Calculated properties

Within PBEsol, neutral Co on the Pd site (Co_Pd) (next to 4 Fe, 6 Ni and 2 Pd) in Fe-Co-Pd-Ni compound Fe3CoPd2Ni6 (Pm, #6) (24 atoms/cell) is found to have a density of states within about 0.4 eV of the Fermi level of 0.822 states/eV per atom, a spin polarisation near the Fermi level of -55.58 %, a net spin moment of the cell of 30.58 μB and a largest spin moment on one atom of 2.910 μB.

A neutral vacancy on the S sublattice (V_S) (site 1 of 2) in Sb6S2Se4Te3 (P1, #1) (30 atoms/cell) was studied in GW (G0W0 from r²SCAN) (remark: doubtful), where its calculated widest gap near the Fermi level equals 0.405 eV and its calculated gap between filled and empty levels equals 0.405 eV.

Within LDA, the (11-20) facet of Ga3B2P3Sb2 (R3m, #160) (d_slab = 3.8 Å) is found to have an electron affinity of 4.16 eV.

A neutral vacancy on the Ge sublattice (V_Ge) (site 1 of 3) in Sn7Ge3Si4 (P1, #1) (42 atoms/cell) was studied in PBEsol (remark: doubtful: a label or description may not fit the structure that was computed), where its density of states within about 0.4 eV of the Fermi level equals 0.251 states/eV per atom.

Al substituting for Pt in SnPtSe4 (P-3m1) (12.5% Al) was studied in rVV10, where its density of states within about 0.4 eV of the Fermi level equals 0.216 states/eV per atom.

Within TASK, a sheet of ScTe3 (Cmcm) (2 layers) (remark: doubtful) is found to have a work function of 4.50 eV.

Within PBEsol, the Ru-Pt-Cu-Al compound Ru3PtCu2Al2 (Fmmm, #69) is found to have an energy of formation of -0.24 eV per atom.

A C-for-N substitution (C_N) in scandium indium nitride Sc3InN2 (P63/mmc, #194) (1 out of 12) was studied in MACE-MPA-0 (machine-learned potential), where its substitution energy equals 2.36 eV.

Within PET-OMat-S (machine-learned potential), PbCd3Se2Te2 (Amm2, #38) is found to have a shear modulus (Hill average) of 12.09 GPa, a Young's modulus (Hill average) of 32.16 GPa, a Poisson's ratio (Hill average) of 0.330, a longitudinal speed of sound in a polycrystal of 2.844 km/s, a transverse speed of sound in a polycrystal of 1.433 km/s and an elastic Debye temperature of 148.0 K.

Within PBEsol, a W-for-Ta substitution (W_Ta) in tantalum niobium indium carbide TaNbInC (P-6m2, #187) (1 out of 8) is found to have a density of states within about 0.4 eV of the Fermi level of 0.422 states/eV per atom.

Within PBEsol+DMFT, the (001) facet of vanadium tungsten silicide V2WSi6 (C222, #21) (d_slab = 6.4 Å) is found to have a largest lasting moment of a d shell in the paramagnet of 0.911 μB, a largest instantaneous moment of a d shell of 2.076 μB and a mass enhancement of the quasiparticles of 1.663.

Within r²SCAN+rVV10, the (100) facet of Fr2VOF5 (I4mm, #107) (d_slab = 9.5 Å) is found to have a calculated band gap of 2.98 eV.

Within HISS, the (110) surface of Rb4Hg2O (C2/m) (8.2 Å film) is found to have a density of states within about 0.2 eV of the Fermi level of 0.433 states/eV per atom.

The (100) surface of RhPt2B (Pmmn) (8.3 Å film) was studied in SG4 (remark: doubtful: the cells may differ in a second way, such as a distortion that only some of them made, so their differences needn't come from the stated change), where its density of states within about 0.2 eV of the Fermi level equals 0.821 states/eV per atom.

Ge substituting for Si in YSi2 (P6/mmm) (1 in 16) was studied in r2SCAN, where its lattice constant a equals 4.095 Å, its lattice constant c equals 3.983 Å, its mean distance from the doped site to its 3 nearest neighbours equals 2.431 Å and its change in volume per atom equals 0.772 %.

Within HSE06, In substituting for Sn in Ca4SnP (P4/mmm) (1 in 4) is found to have a density of states within about 0.4 eV of the Fermi level of 0.309 states/eV per atom.

Within HSE06@PBE, pyrite-type CdSe2 (Pa-3, #205) is found to have a calculated band gap of 1.39 eV.

Within PBEsol, the (11-20) facet of tungsten cobalt nickel silicide WCoNi2Si5 (P3m1, #156) (d_slab = 5.6 Å) is found to have a surface energy of 1.91 J/m².

Within PBEsol, a neutral V-on-In antisite in Mg2InVO6 (R3) (40-atom cell, from the pure elements) is found to have a defect formation energy of -2.42 eV.

A (100) film of scandium nickel borocarbide (ScNi2B2C) (thickness ≈ 8 Å, indices referred to the ordered cell, Pd substituted for the outermost Ni) was studied in HSE06, where its calculated band gap equals 0.00 eV.

Within LDA, a sheet of SbAsTe3 (C2/m) (2 layers) is found to have an ionization potential of 4.70 eV.

MgTe (Fm-3m) was studied in HSE06, where its shear modulus (Hill average) equals 33.64 GPa, its Young's modulus (Hill average) equals 82.62 GPa, its elastic constant C11 equals 97.15 GPa, its elastic constant C12 equals 27.35 GPa, its elastic constant C44 equals 32.83 GPa and its Poisson's ratio (Hill average) equals 0.228.

An Al-for-Ge substitution (Al_Ge) (next to 4 Ni, 4 Pt and 1 Rh) in rhodium platinum nickel germanide RhPtNi2Ge2 (P4mm, #99) (with 25% aluminum) was studied in LDA, where its density of states within about 0.4 eV of the Fermi level equals 0.602 states/eV per atom.

A neutral Zr-on-Sn antisite (site 3 of 5) in ScZr4Ni5Sn5 (R3m) (45-atom cell, from the pure elements) was studied in r²SCAN+rVV10, where its defect formation energy equals 3.15 eV.